Relaxed structures from a DFT study of the aqueous cleavage of the Si-H bond of Si(GeH3)3-H (a cluster model of SiGe) by acid hydrolysis with H3O⁺; 3 further explicit waters

They can include metastable forms and fragments. Learned potentials proposed many of the starting structures.

The reactants' complex (3 Ge, 19 H, 4 O and 1 Si atoms, charge +1, singlet), relaxed in B3LYP-D4 in a continuum of water:
27
pbc="F F F"
Ge 2.6 -0.668 0.851
Si 1.234 1.119 1.665
Ge 1.683 3.125 0.441
Ge -1.11 0.657 1.537
H 1.589 1.339 3.096
O -1.201 -1.707 -1.818
O 0.265 0.368 -2.235
O -3.597 -0.937 -1.261
O -0.401 -2.988 0.268
H 2.432 -0.863 -0.67
H 2.25 -2.006 1.538
H 4.089 -0.364 1.122
H 3.193 3.444 0.41
H 0.948 4.329 1.066
H 1.194 2.972 -1.015
H -1.894 1.645 2.428
H -1.613 0.818 0.09
H -1.45 -0.773 2.013
H -2.154 -1.391 -1.618
H -0.617 -0.879 -1.965
H -0.859 -2.203 -0.99
H -0.043 1.117 -1.698
H 1.164 0.19 -1.909
H -3.534 -0.162 -0.678
H -4.103 -0.633 -2.032
H 0.565 -3.08 0.307
H -0.63 -2.469 1.058

The products' complex (3 Ge, 19 H, 4 O and 1 Si atoms, charge +1, singlet), relaxed in B3LYP-D4 in a continuum of water:
27
pbc="F F F"
Ge 0.527 1.897 -1.124
Si -0.967 0.062 -0.765
Ge -2.563 0.616 0.937
Ge -2.072 -0.575 -2.792
H -1.903 -3.456 -0.003
O 2.026 -0.744 1.342
O 1.046 0.992 2.957
O 0.026 -1.212 -0.235
O 3.894 0.354 -0.037
H -0.243 3.056 -1.785
H 1.687 1.482 -2.055
H 1.125 2.397 0.205
H -1.858 1.116 2.219
H -3.496 1.74 0.442
H -3.425 -0.605 1.317
H -1.046 -0.936 -3.886
H -2.985 -1.797 -2.559
H -2.94 0.595 -3.297
H 1.262 -0.977 0.715
H 2.77 -0.309 0.786
H -1.334 -3.868 0.294
H 0.108 1.121 2.729
H 1.04 0.693 3.881
H -0.39 -2.079 -0.085
H 1.659 -0.051 2.005
H 4.531 -0.294 -0.382
H 3.52 0.784 -0.824
